Crystal & Symmetry & Case & Functional & Remark & Ionization energy [eV] \\
\hline
rhombohedral In$_{2}$SeTe & R3m & ultrathin sheet, 2L & HSE06@PBE & doubtful & 5.39 \\
tetragonal CsF$_{2}$K(110) surface & P4/mmm & 5.7 Å slab & r2SCAN+D3(BJ) & - & 5.45 \\